Computed values

Compound, Space group, Functional, Calculated band gap [eV]
LiCuIn2Te4, I-42m, PBEsol, 0.33